Within DFT-PBEsol, Na2LuScTe4 (P2/m) is found to have a compression modulus of 34 GPa.

Within DFT-r2SCAN, Nb2SbO7F (Cmmm, No. 65) (+3% isotropic strain within the (001) plane) is found to have a cell volume per atom of 12.7 Å³/atom.

Within TASK, CrMn2Pd (Fm-3m) is found to have a net magnetic moment μ of 3.12 μ_B/atom.

C28H30O2S2 (P-1, No. 2) was studied in DD-r2SCANH, where its computed direct band gap equals 2.854 eV.